crystal  symmetry  method  compression modulus [GPa]
ScTe4Zr3  P-3m1  r2SCAN+rVV10  93